* YIn(BO3)2 [R-3]: r2SCAN + SOC valence spin splitting 0.00 meV, valence spin splitting coefficient α 0.00 eV Å, conduction spin splitting 0.00 meV, conduction spin splitting coefficient α 0.00 eV Å
* Ta2Ru5Si [Pbam]: r²SCAN elastic constant (C44) 169 GPa, elastic constant (C55) 171 GPa, elastic constant (C66) 102 GPa
* CdCoCl4 [C2/m]: r2SCAN+U+rVV10 mean Bader basin volume (Cd) 15.6 Å³, mean Bader basin volume (Co) 10.8 Å³, mean Bader basin volume (Cl) 27.6 Å³
* Mg6AgIn [P-6m2]: r²SCAN colour CIELAB (L*) 93, colour CIELAB (a*) 0.00, colour CIELAB (b*) 0.00, colour CIELAB (C*) 0.00
* SrAg2InSe4 [I-42m]: r2SCAN+rVV10 daylight through a 10 nm film 62 %, width of hyperbolic range 0.59 eV, mean interband ε2 from 800 to 2500 nm 1.3
* CsLiGa2H8 [R-3]: r²SCAN electron mass (in the ab plane) 0.59 m_e, electron mass (along c) 0.66 m_e
* Zr2TiSnO8 [P2]: HSE06 computed least direct gap 4.68 eV, computed band gap with spin-orbit coupling 4.61 eV, computed least direct gap with spin-orbit coupling 4.66 eV
* TaNbSi2As2 [P4mm]: r²SCAN interband ε2 (0.5 eV) 29, interband ε2 (0.75 eV) 23, interband ε2 (1 eV) 18, interband ε2 (1.25 eV) 16, interband ε2 (1.5 eV) 13, interband ε2 (2 eV) 17
* Na3UO4 [I4/mmm]: HSE06 computed least direct gap 3.77 eV
* BaCu2Ge2O7 [Pnma]: r2SCAN shifted to the HSE06 gap refractive index at long wavelengths 1.83, electronic permittivity 3.34, refractive index at 589 nm 1.87, birefringence at long wavelengths 0.155, birefringence at 589 nm 0.196, Abbe number 27
* CeTm3S6 [P21/m]: r²SCAN (remark: 4f levels left out) density 6.06 g/cm³, net moment without the 4f moments of Tm 0.00 μB per formula unit
* Fe5CoAl6 [P2/m]: r²SCAN log moment slope with log volume 1.92, hydrostatic bulk modulus 115 GPa